DFT results

We ran LAK on TiWAl6 (C2/m) (uniaxial [100] strain of +1%) and found that its average DOS within approximately ±0.2 eV of the Fermi level is 0.181 states/eV per atom. Measurements on unstrained AgCu (amorphous) find a density of 9.75 g/cm³ (metallic glass). When AgCu (R-3m) (-0.75% uniaxial strain along [0001]) is calculated with r²SCAN, the lattice constant a is 2.784 angstrom, the lattice parameter c is 13.00 angstrom, the mass density is 9.790 g/cm³, the mean nearest-neighbor separation is 2.697 angstrom, the shortest center-to-vertex distance in the Ag coordination polyhedron is 2.697 angstrom and the maximum distance from Ag to its first-shell neighbors is 2.784 angstrom. When CoNiAg2Al6 (Amm2) is calculated with PBEsol, the average volume per atom is 14 Å³ per atom. We ran PBEsol+DMFT on TiVSn2S8 (P2/m) ((001) in-plane biaxial strain of +1%) and found that its largest local d moment surviving at long times in the paramagnet is 0.913 Bohr magnetons, its largest unscreened (instantaneous) d-shell local moment is 1.872 Bohr magnetons and its quasiparticle mass enhancement 1/Z is 1.769. When Hf2MnAu9 (P4/mmm) is calculated with LDA, the net magnetization is 0.4 μB per atom. We ran PBEsol+DMFT on Mn5Ga2Ge (I-4m2) ((001) in-plane biaxial strain of -2%) (remark: not the ground state) and found that its largest local d moment surviving at long times in the paramagnet is 2.098 Bohr magnetons and its largest unscreened (instantaneous) d-shell local moment is 2.716 Bohr magnetons. We ran HSE06 on BaAuBi (P63/mmc) and found that its formation energy per atom is -0.9 eV/atom. When TaPtGe (P21/m) is calculated with r²SCAN, the average DOS within approximately ±0.2 eV of the Fermi level is 0.351 states/eV per atom, the GH is 75.39 GPa, the VRH Young's modulus is 200.3 GPa, the Voigt-Reuss-Hill Poisson ratio ν_VRH is 0.328, the longitudinal wave velocity of the polycrystalline aggregate is 4.383 km/s and the speed of sound (shear waves, polycrystal) is 2.217 km/s. We ran r²SCAN on SrRuTeO6 (P312) ((0001) in-plane biaxial strain of -1.5%) and found that its net magnetization is 0.2 μB per atom. We ran PET-OMAD-S (machine-learned potential) on ordered Zn0.5Mg0.5Se (Pmc21) and found that its average volume per atom is 24 Å³ per atom. When CoPt6Fe5 (Cmmm) is calculated with PBEsol, the net magnetization is 1.5 μB per atom. When Mg0.5Zn0.5O (alloy) is measured, the band gap is 4.5 eV (film, metastable solid solution). When MgZnO2 (Cm) (+0.8% biaxial strain in the (001) plane) is calculated with PBEsol, the calculated bandgap energy is 1.8 eV. We ran vdW-DF2 on BiBr3 (P21/c) (uniaxial strain ∥ [010]: +1%, transverse dimensions constant) and found that its total energy per atom referenced to zero strain is 0.348 meV atom⁻¹ and its uniaxial stress σ (positive in tension) is 0.291 GPa. When SrCd6Zn4 (P-6m2) is calculated with MACE-MPA-0 (machine-learned potential), the lowest zone-centre optic mode frequency (negative when imaginary) is 26.14 1/cm. When InSeO3F (P-1) is calculated with HSE06, the calculated Eg (direct) is 5.288 eV. When LaYCu2O4 (P-3m1) is calculated with PBEsol, the formation energy per atom is -2.4 eV/atom. We ran TASK on VNb2Cr2N5 (Imm2) and found that its net magnetization is 0.7 μB per atom. We ran HSE06 on Ni7Pd2 (P-62m) (remark: doubtful: the cell isn't fully relaxed) and found that its average volume per atom is 13 Å³ per atom. We ran SCAN+rVV10 on PtNi2Si4 (R-3m) and found that its formation energy per atom is -0.6 eV/atom. When Ba6SiGeO2 (I-42m) (+3% uniaxial strain along [110], other dimensions held) is calculated with r²SCAN, the total energy per atom referenced to zero strain is 5.136 meV atom⁻¹ and the uniaxial stress σ (positive in tension) is 1.893 GPa. We ran LDA on La2Pt3Zn3 (Amm2) and found that its formation energy per atom is -0.7 eV/atom. When LiNi5 (R32) is calculated with PBEsol+DMFT, the largest local d moment surviving at long times in the paramagnet is 0.340 Bohr magnetons, the largest unscreened (instantaneous) d-shell local moment is 1.023 Bohr magnetons and the quasiparticle mass enhancement 1/Z is 2.278. Experimentally, MnBiO3 (monoclinic perovskite, C2) has an ordered moment of 3.2 μB (for Mn, 20 K, neutron powder diffraction). We ran HSE06 on MnBiO3 (Pm-3m) and found that its average DOS within approximately ±0.2 eV of the Fermi level is 0.106 states/eV per atom, its DOS spin polarization near EF is 64.07 % and its largest single-site spin moment (m_max) is 3.573 Bohr magnetons. When VCrB2 (Cm) is calculated with LDA (remark: doubtful: it includes the strain energy of another functional's geometry), the ΔE relative to the C2/m configuration is -2.602 meV atom⁻¹. When Ti2MnRh2CuGa2 (P-4m2) is calculated with PET-OMat-S (machine-learned potential), the lowest zone-centre optic mode frequency (negative when imaginary) is 104.7 1/cm. We ran PET-OMat-S (machine-learned potential) on CdMn2Rh3 (P4/mmm) (remark: without LO-TO splitting) and found that its highest phonon wavenumber at q = 0 (without LO–TO splitting) is 254 1/cm. We ran rVV10 on TaI3Br (C2/m) and found that its average volume per atom is 35 Å³ per atom. We ran r²SCAN on In3GaAl2As5P (Cm) and found that its hole conductivity effective mass (directional harmonic mean) is 0.168 m₀ and its optical transition energy (median) is 4.279 eV. When TlAu2PO4 (I-42m) (on the lattice of KAu2PO4) is calculated with r²SCAN, the mean nearest-neighbor separation is 1.907 angstrom and the average Tl-site bond length (18 nearest neighbors) is 3.161 angstrom. We ran HSE06 on FeMnPtPd2Ni3 (Pm) (remark: doubtful: the cell isn't fully relaxed) and found that its average DOS within approximately ±0.2 eV of the Fermi level is 0.290 states/eV per atom, its DOS spin polarization near EF is -19.52 % and its largest single-site spin moment (m_max) is 4.297 Bohr magnetons. When FeCoPtPd (Pmmm) is calculated with PBEsol (remark: doubtful), the magnetocrystalline anisotropy energy E_MCA (positive favors an easy axis) is 0.366 meV atom⁻¹ and the magnetocrystalline anisotropy constant K (K > 0 for an easy axis) is 4.493 MJ/m³. When ordered InTe0.5Se0.5 (P3m1) (P3m1 atomic arrangement with 17% mixed pairs) is calculated with r²SCAN+D3(BJ), the average volume per atom is 33 Å³ per atom.